DFT results

GaP (gallium phosphide) (space group P63/mmc, #194) by HSE06 → calculated E_gap 1.2 eV; vs lab value: GaP (phase not stated): band gap 2.24 eV (indirect, fundamental absorption edge)
K6BiSbO8 (space group P2, #3) by PBE0@PBE → calculated E_gap 3.4 eV